| formula | system | method | remark | Hf Bader charge (ground state) [e] | atoms-in-molecules (AIM) charge on Hf with the core vacancy present and its charge counted [e] |
|---|---|---|---|---|---|
| hydroxyl-covered monoclinic HfO$_{2}$(001) with a bridging OH density of 7.6 × 10¹⁴ cm⁻² | surface Hf atom (bonded to 6 O, and to N of the adsorbate; 1.0 Å below the adsorbate-free surface's top heavy atom) beside reacted HfCp(NMe2)3 (turned into C11H24HfN3 (with H from the slab, on Hf and O)), adsorption density 0.95 nm⁻² | r2SCAN on r2SCAN+rVV10 geometries | other products may be lower | 2.64 | 2.75 |